DFT results

formula, space group, system, method, remark, result
hexagonal MoReSe₄, P6̄m2, -, rev-vdW-DF2, -, unit cell dimension a 3.306 Å; lattice constant c 12.85 Å; theoretical density 8.166 g/cm³; avg. NN distance r_NN 2.537 Å
trigonal Re₇V₂, P3̄m1, -, TM, -, volume per atom 14.3 Å3/atom
tetragonal HgMg₆Te₇, I4̄m2, -, MACE-MPA-0 (machine-learned potential), -, bulk elastic modulus 34 GPa
monoclinic Cs₂H₂Te, C2/c, (010)-plane biaxial strain: +1%, DFT (r2SCAN), doubtful, orientationally averaged effective hole mass (harmonic average) 2.108 mₑ
monoclinic Ge₄NiPd₂Pt, Pm, -, PBEsol+DMFT, -, largest long-lived d-shell local moment in the paramagnetic state 0.047 Bohr magnetons; instantaneous d-shell moment (maximum over sites) 0.989 Bohr magnetons; mass enhancement factor 1.069
L11 CuPt, -, (101̄0)-plane biaxial strain: -1.6%, DFT (PBEsol), -, volume per atom 13.2 Å3/atom
rhombohedral Mg₄Pd₃Zn, R3̄m, -, DFT (r2SCAN), -, C33 172.5 GPa; C44 29.91 GPa; Poisson's ratio (Voigt–Reuss–Hill average) 0.340; v_L (polycrystal) 4.645 km/s; transverse acoustic velocity v_T in polycrystalline form 2.289 km/s; θ_D from elastic constants 303.3 K
tetragonal Au₂BaMg₂, I4/mmm, -0.75% [001] uniaxial strain, v2-sregTM, -, DOS near E_F (about ±0.2 eV) 0.473 states/eV per atom
BaCaRu2O6, Pmn21, at 7.5 GPa, DFT (r2SCAN), -, volume per atom 11.7 Å3/atom
trigonal In₂Sn₂Te₅, P3m1, "P3m1 ordering, 36% unlike pairs", rev-vdW-DF2, -, DOS near E_F (about ±0.4 eV) 0.372 states/eV per atom; ΔE relative to the P3̄m1 ordered structure (29% unlike pairs) -2.839 meV/atom
trigonal Ga₃In₅Se₈, P3m1, -, MACE-MPA-0+D3(BJ) (machine-learned potential), -, Voigt–Reuss–Hill shear modulus 16.36 GPa; Young's modulus (Voigt–Reuss–Hill average) 41.78 GPa; C11 73.62 GPa; C12 27.40 GPa; C13 11.23 GPa; C33 46.56 GPa
trigonal Al₃PtTaTi, P3̄m1, "P3̄m1 ordering, 62% unlike pairs", EAM (force field), doubtful: it relaxed to a cell whose proportions differ from the given one's by over 8%, volume per atom 16.7 Å3/atom